Ba2SiGeN4 in I-4, No. 82 by PBEsol+D3(BJ) -> theoretical band-gap energy 2.29 eV
CsRbNa2Cu2P2 in Pm, No. 6 by hybrid DFT (HSE06) -> theoretical band-gap energy 1.43 eV
Sr2LuBiO6(010) surface in P21/c, No. 14, 8.9 Å film by hybrid DFT (HSE06) -> theoretical band-gap energy 2.39 eV
Bi7SbO4S8 in I4mm, No. 107 by HSE06+D3(BJ) -> theoretical band-gap energy 1.35 eV
Sc3AsTe3(010) surface in P21/m, No. 11, 7.9 Å film by hybrid DFT (HSE06) -> theoretical band-gap energy 1.03 eV
LiN3 in R-3m by DFT (r2SCAN) -> theoretical band-gap energy 4.02 eV
Ba2SrS3, (100)-oriented film, about 11 Å thick ({110} on the underlying cubic axes), with Pb for the outermost Ba by hybrid DFT (HSE06) -> theoretical band-gap energy 1.63 eV
Au2Ag(100) surface in Pnma, No. 62, 5.8 Å film by HISS -> theoretical band-gap energy 0.00 eV